## Pd2Si [P-62m], free-standing 1.24 nm diameter [0001] nanowire, 30 atoms per repeat, as Pd20Si10, 300 K, current along the wire
r2SCAN results
remark: not checked against measurements
ballistic conductance at E − EF = -0.2 eV: 7.89 G₀
ballistic conductance at E − EF = -0.1 eV: 6.78 G₀
ballistic conductance at E − EF = +0.1 eV: 4.22 G₀
ballistic conductance at E − EF = +0.2 eV: 5.29 G₀

## bare Pt(111), ordered monolayer of the alcohol C4H10O (R-OH → RO* + ½ H2, R = butyl), 4.28 molecules per nm², 2 per cell
optB88-vdW on rev-vdW-DF2 geometries results
remark: not checked against measurements
grafting energy per molecule from the vapour onto the ungrafted surface (favourable when negative): -0.04 eV